{"formula": "K4Cd4As2BiSb", "sg": "I4mm", "case": "-2.4% biaxial strain in the (110) plane", "xc": "HSE06", "calculated energy gap [eV]": 0.55}
{"formula": "trigonal Br3Cs2I3Mo", "sg": "P-3m1, No. 164", "case": "-1% equibiaxial strain in (0001)", "xc": "HSEsol", "max. atomic spin moment m_s [Bohr magnetons]": 1.813}
{"formula": "tetragonal N2OZr2", "sg": "I4/mmm, No. 139", "case": "+1% equibiaxial strain in (100)", "xc": "SCAN+rVV10", "remark": "doubtful", "average electron effective mass [m_e]": 0.38}
{"formula": "Cs2MnI6", "sg": "Fm-3m", "xc": "SevenNet-l3i5 (machine-learned potential)", "longitudinal wave velocity of the polycrystalline aggregate [km s⁻¹]": 1.311, "aggregate shear-wave velocity V_S [km s⁻¹]": 0.674, "Debye temperature from elastic wave velocities [K]": 63.34}